| crystal | space group | functional | energy of formation [eV per atom] |
|---|---|---|---|
| tetragonal Ta4S | P4/nmm | r²SCAN | -0.4 |